First-principles data

TaNbCo4Al6 (I4/mmm)
functional: MACE-MPA-0 (machine-learned potential)
isotropic aggregate VS: 3.687 km s⁻¹
θD^el: 517.7 K

HfZrNbN3 (P-6m2)
functional: HISS
D(E) averaged from about 0.4 eV below to about 0.4 eV above EF: 0.286 states/eV per atom